Computed values

gas-phase protolysis Ti(NH2)2CpCl + NH3 → Ti(NH2)3Cp + HCl by ωB97X-D3(BJ) -> d(Ti–N) of the new bond in the first product 1.90 Å, Ti-N Mayer BO (bond formed, product 1) 1.17, Ti Hirshfeld charge (first product) 0.46 e, r(H–Cl) for the bond formed in the second product 1.28 Å, MBO(H–Cl) for the new bond in the second product 0.99